Computed values

RhCuAl₃ (No. 156), spin-orbit: if heavy by DFT (r2SCAN) => phonon-limited resistivity at 300 K along the best direction in r2SCAN, with any correction for spin-orbit coupling 12.86 μΩ cm, ratio of the highest to the lowest resistivity by direction in r2SCAN, with any correction for spin-orbit coupling 1.28, phonon-limited resistivity at 77 K by Ziman's formula in r2SCAN, with any correction for spin-orbit coupling 1.57 μΩ cm, rise of the phonon-limited resistivity with temperature at 300 K in r2SCAN, with any correction for spin-orbit coupling 0.396 % per K, Drude lifetime of the electrons at 300 K in r2SCAN, with any correction for spin-orbit coupling 24.8 fs, plasma energy in r2SCAN 3.62 eV
MgV2B6 (P6/mmm), spin-orbit: if heavy by DFT (r2SCAN) => phonon-limited resistivity at 300 K along the best direction in r2SCAN, with any correction for spin-orbit coupling 15.45 μΩ cm, ratio of the highest to the lowest resistivity by direction in r2SCAN, with any correction for spin-orbit coupling 2.71, phonon-limited resistivity at 77 K by Ziman's formula 0.79 μΩ cm, rise of the phonon-limited resistivity with temperature at 300 K in r2SCAN, with any correction for spin-orbit coupling 0.509 % per K, Drude lifetime of the electrons at 300 K in r2SCAN, with any correction for spin-orbit coupling 13.0 fs, plasma energy in r2SCAN, with any correction for spin-orbit coupling 4.38 eV
Ti₂AlC (No. 194) by DFT (r2SCAN) => phonon-limited resistivity at 300 K along the best direction in r2SCAN, with any correction for spin-orbit coupling 11.70 μΩ cm
Co₅Si₉P (No. 160), spin-orbit: if heavy by DFT (r2SCAN) => phonon-limited resistivity at 300 K along the best direction in r2SCAN, with any correction for spin-orbit coupling 10.44 μΩ cm, ratio of the highest to the lowest resistivity by direction in r2SCAN, with any correction for spin-orbit coupling 1.56, phonon-limited resistivity at 77 K by Ziman's formula in r2SCAN, with any correction for spin-orbit coupling 1.04 μΩ cm, rise of the phonon-limited resistivity with temperature at 300 K in r2SCAN, with any correction for spin-orbit coupling 0.417 % per K, Drude lifetime of the electrons at 300 K in r2SCAN, with any correction for spin-orbit coupling 13.7 fs, plasma energy in r2SCAN, with any correction for spin-orbit coupling 5.49 eV